Calculated properties

At the DD-r²SCAN level, Hg at the Hf position in m-HfO2 (total magnetic moment 1 μB for q = -3 and 0 μB for q = -4, metastable configuration at q = -4) (remark: one charge is never the lowest (negative U); one vibration describes it poorly; the host also self-traps holes; such barriers missed their lab check, and real ones can be far lower) shows a Marcus barrier for valence-band hole capture by the -4 charge state of 1.91 eV. At the HISS level, a defect pair of substitutional S and a Si vacancy in Si (net spin moment: 1 μB for charge +1, 0 μB for charge 0) (remark: the spin is unsure; other motions may carry the capture; such barriers missed their lab check, and real ones can be far lower) shows an activation barrier for capture of an electron at charge +1, Marcus model of 0.02 eV.